Computed values

According to r²SCAN+rVV10, the band of the bend of OH bonded to Si (the lower in wavenumber of 2 such; 2 modes per cell) at the reacting site before the step Ta-O-H* + HfCl4 → Ta-O-HfCl3* + HCl (earlier: TaCl5 binds at O-H and loses Cl as HCl, then H2O replaces the grafted group's Cl with OH, releasing HCl (four times)) on α-cristobalite SiO2(101) with 4.9 single silanols per nm² (1.6 nm² cell) has a relative contribution of the named vibration to the band of 75 %.